Benchmark for EuBiS2F (P4/nmm)

Band gap: calculated: DFT-r2SCAN 0.00 eV | measured: 0 eV (a metal, no gap)